Mg on Ga's site with added H near the interface of Si3N4 on the polar faces of GaN (0.9 Å into the GaN from interface 1, the Ga face, (0001), of GaN against Si3N4) was studied in DFT-HSE06 (remark: one site in one model; its depth differs with its charge; not checked against measurements), where its binding energy (positive if bound) relative to interstitial H 4.9 Å into the GaN (Fermi level at the VBM of GaN) equals 0.99 eV, its binding energy (positive if bound) relative to interstitial H 4.9 Å into the GaN (Fermi level at mid-gap of GaN) equals 1.99 eV and its binding energy (positive if bound) relative to interstitial H 4.9 Å into the GaN (Fermi level at the CBM of GaN) equals 1.99 eV.